crystal	space group	system	functional	remark	result	experiment
MgSO4	Pmn21	-	r2SCAN+D3(BJ)	-	theoretical widest gap near the Fermi level 6.715 eV; theoretical gap between filled and empty levels 6.715 eV	-
rhombohedral KBiSeTe	R3m, no. 160	selenium-site antimony, 1-in-7 replacement	DFT-HSE06	-	theoretical widest gap near the Fermi level 1.131 eV; theoretical gap between filled and empty levels 0.000 eV; net spin moment of the cell 1 μB; largest spin moment on one atom 0.311 μB	-
cubic indium pyrosilicate	Fd3̄m, no. 227	silicon-site molybdenum, 1-in-8 replacement	DFT-r2SCAN	doubtful	theoretical widest gap near the Fermi level 1.188 eV	-
Cs3Cl2Br	P-3m1	S substituting for Br, 1 in 4	DD-RSH-CAM	doubtful	theoretical widest gap near the Fermi level 4.164 eV	-
trigonal KPbIrH₆	P3m1, no. 156	-	B1WC	-	theoretical widest gap near the Fermi level 2.856 eV; theoretical gap between filled and empty levels 2.856 eV	-
tetragonal Ag₂ZnSiTe₄	I4̄, no. 82	tellurium-site antimony, 1-in-20 replacement	DFT-HSE06	-	theoretical widest gap near the Fermi level 1.250 eV; theoretical gap between filled and empty levels 0.000 eV	-
rhombohedral GaAl₇As₄Sb₄	R3m, no. 160	antimony-site sulfur (site 2 of 4), 1-in-12 replacement	DFT-HSE06	-	theoretical widest gap near the Fermi level 0.770 eV; theoretical gap between filled and empty levels 0.000 eV	-
tetragonal CaB₂H₈	P4₂/m, no. 84	boron-site aluminum, 1-in-8 replacement	DD-RSH-CAM	-	theoretical widest gap near the Fermi level 7.851 eV; theoretical gap between filled and empty levels 7.851 eV	-
orthorhombic BaPdCl₄	Pbcn, no. 60	-	DFT (LDA)	doubtful	theoretical widest gap near the Fermi level 2.211 eV	-
tetragonal vanadyl molybdate	P4/n, no. 85	-	revPBE0	doubtful	theoretical widest gap near the Fermi level 3.294 eV	optical gap = 0.9 eV (direct allowed extrapolation, lower of two edges, photoacoustic spectroscopy)
hexagonal SrTa₄O₁₁	P6₃22, no. 182	tantalum-site iron (site 2 of 2), 1-in-8 replacement	DFT-HSE06	-	theoretical widest gap near the Fermi level 1.224 eV; theoretical gap between filled and empty levels 1.224 eV; net spin moment of the cell 3 μB; largest spin moment on one atom 2.935 μB	-
monoclinic Mg₂GeSiO₆	P2₁/c, no. 14	neutral germanium vacancy, 40-atom supercell	DFT-PBEsol	-	theoretical widest gap near the Fermi level 3.780 eV; theoretical gap between filled and empty levels 0.000 eV	-
orthorhombic CsAlH₂	Cmcm, no. 63	neutral hydrogen vacancy, 64-atom supercell	DD-r2SCANH	-	theoretical widest gap near the Fermi level 1.963 eV; theoretical gap between filled and empty levels 1.963 eV; net spin moment of the cell 1 μB; largest spin moment on one atom 0.133 μB	-
ecandrewsite (zinc metatitanate)	-	titanium-site iridium, 12.5% Ir doping	HISS	doubtful	theoretical widest gap near the Fermi level 2.631 eV	undoped ZnTiO3 (R-3): band gap = 3.1 eV
orthorhombic Tl₂Cu₂SnSe₄	Fmm2, no. 42	neutral selenium vacancy (site 1 of 2), 36-atom supercell	DFT-r2SCAN	-	theoretical widest gap near the Fermi level 0.426 eV; theoretical gap between filled and empty levels 0.426 eV	-
Pb7S6Te	R-3m	Bi substituting for Pb (site 1 of 4), 14.3% Bi	DFT-r2SCAN	-	theoretical widest gap near the Fermi level 0.604 eV; theoretical gap between filled and empty levels 0.000 eV	-
tetragonal Cs₂NaFeBr₆	I4/mmm, no. 139	-	DD-RSH-CAM	not the ground state	theoretical widest gap near the Fermi level 4.106 eV; theoretical gap between filled and empty levels 4.106 eV; largest spin moment on one atom 4.391 μB	-
pyrite-type palladium dinitride	-	-	DFT-HSE06	-	theoretical widest gap near the Fermi level 0.916 eV; theoretical gap between filled and empty levels 0.916 eV	-
rhombohedral Mg₂CdZn₄O₇	R3m, no. 160	-	DFT-HSE06	-	theoretical widest gap near the Fermi level 2.078 eV; theoretical gap between filled and empty levels 2.078 eV	-
monoclinic K₂YBiS₄	P2/m, no. 10	neutral potassium vacancy (site 2 of 2), 32-atom supercell	DFT-HSE06	-	theoretical widest gap near the Fermi level 2.733 eV; theoretical gap between filled and empty levels 0.000 eV	-
orthorhombic InAl₃AsSb₃	Amm2, no. 38	neutral arsenic on the indium site, 32-atom supercell	DFT-HSE06	-	theoretical widest gap near the Fermi level 0.829 eV; theoretical gap between filled and empty levels 0.829 eV	-
rhombohedral WMoSSe₃	R3m, no. 160	neutral sulfur self-interstitial, 24-atom supercell	HSE06+D3(BJ)	doubtful: the cell, or its vacuum, may be too small for this result	theoretical widest gap near the Fermi level 0.391 eV; theoretical gap between filled and empty levels 0.391 eV	-
rhombohedral BaTl₂Cr₂O₈	R3̄m, no. 166	neutral barium self-interstitial, 26-atom supercell	optB86b-vdW	-	theoretical widest gap near the Fermi level 1.370 eV; theoretical gap between filled and empty levels 0.000 eV	-
monoclinic Ga₆Al₉AsP₁₁Sb₃	C2, no. 5	-	DFT-HSE06	-	theoretical widest gap near the Fermi level 1.421 eV; theoretical gap between filled and empty levels 1.421 eV	-
cubic Sr₂RuAlO₆	Fm3̄m, no. 225	neutral strontium vacancy, 40-atom supercell	DFT-r2SCAN	not the ground state	theoretical widest gap near the Fermi level 0.215 eV; theoretical gap between filled and empty levels 0.000 eV	-
monoclinic SnGa₄S₇	Pc, no. 7	sulfur-site chlorine (site 4 of 7), 1-in-14 replacement	LAK	-	theoretical widest gap near the Fermi level 1.813 eV; theoretical gap between filled and empty levels 0.000 eV	undoped SnGa4S7 (monoclinic, Pc): band gap = 3.1 eV
MgAl2O4	Cmcm	Se substituting for O (next to 2 Al and 2 Mg), 1 in 40	DFT-HSE06	-	theoretical widest gap near the Fermi level 4.912 eV; theoretical gap between filled and empty levels 4.912 eV	-
triclinic Bi₅SbSe₂Te₇	P1, no. 1	neutral bismuth self-interstitial, 30-atom supercell	HSE06+D3(BJ)	-	theoretical widest gap near the Fermi level 0.240 eV; theoretical gap between filled and empty levels 0.000 eV	-
triclinic Na₂Ba₂UO₂S₄	P1̄, no. 2	-	r2SCANh	-	theoretical widest gap near the Fermi level 2.275 eV; theoretical gap between filled and empty levels 2.275 eV	-
monoclinic Bi₂Se₃O₁₀	C2/c, no. 15	selenium-site manganese (3-fold site), 1-in-6 replacement	SCAN+rVV10	-	theoretical widest gap near the Fermi level 2.448 eV; theoretical gap between filled and empty levels 2.448 eV	-
orthorhombic Ga₈P₆AsSb	Amm2, no. 38	neutral phosphorus vacancy (site 2 of 3), 32-atom supercell	DFT-r2SCAN	-	theoretical widest gap near the Fermi level 0.237 eV; theoretical gap between filled and empty levels 0.000 eV	-
Pb5CdSe3Te3	Pmm2	neutral Pb vacancy (site 5 of 5), 24-atom cell	DFT-HSE06	-	theoretical widest gap near the Fermi level 0.884 eV; theoretical gap between filled and empty levels 0.000 eV	-